{"formula": "W(CO)6 adsorbed on fluorinated bixbyite Y2O3(111) with 3.1 bridging F per nm²", "case": "intact molecule, surface coverage 0.52 nm^-2", "xc": "r²SCAN+rVV10", "length of the shortest adsorbate-to-surface C-Y bond [Å]": 3.02, "length of the shortest adsorbate-to-surface O-Y bond [Å]": 2.35, "length of the shortest adsorbate-to-surface C-O bond [Å]": 1.36, "largest adsorption-induced change in W-C bond length [Å]": 0.199, "largest adsorption-induced change in C-O bond length [Å]": 0.114}